Computed values

r²SCAN+rVV10 gives a surface Ir atom (bonded to 9 Ir, and to S of the adsorbate; 0.1 Å above the adsorbate-free surface's top heavy atom; one of 3 alike) beside reacted COS (split into CO (on Ir) and S (on Ir)) on pristine iridium (111) substrate (coverage 0.98 × 10¹⁴ cm⁻²) (remark: other products may be lower) a min. Ir-Ir bond distance of 2.68 Å, a largest bond length d(Ir–Ir) of 2.80 Å and an Ir–S bond length to the adsorbate of 2.30 Å.